{"formula": "Ga4AlSb5", "sg": "Cm", "xc": "LDA", "remark": "doubtful: the gap is so narrow that the bands may be inverted", "mean electron mass [electron masses]": 0.02}
{"formula": "Ag2Tl", "sg": "Cmcm", "xc": "PET-OMAD-S (machine-learned potential)", "bulk modulus [GPa]": 69}
{"formula": "Si3Ge6C", "sg": "R3m", "case": "[0001] axis strained uniaxially by +2%", "xc": "r²SCAN", "volume [Å³ per atom]": 20.1}
{"formula": "Ba4Sn3Ge9", "sg": "Cm", "case": "[001] axis strained uniaxially by -0.8%", "xc": "PET-OMat-S (machine-learned potential)", "energy relative to the unstrained cell [meV/atom]": 0.350, "uniaxial stress, positive in tension [GPa]": -0.504}
{"formula": "Ti2PdNi3Al2", "sg": "P3m1", "xc": "PET-OMat-S (machine-learned potential)", "remark": "without LO-TO splitting", "top optical phonon [cm⁻¹]": 364}
{"formula": "C12H12Br4CuN2", "sg": "P-1", "case": "under 2 GPa", "xc": "r²SCAN", "density of states within about 0.4 eV of the Fermi level [states/eV per atom]": 0.082}
{"formula": "Na2ZnSnSe4", "sg": "I-42m", "xc": "HSE", "computed band gap [eV]": 2.42}
{"formula": "MnPt4Zn", "sg": "P4/mmm", "xc": "SOGGA11", "remark": "not the ground state", "volume [Å³ per atom]": 14.9}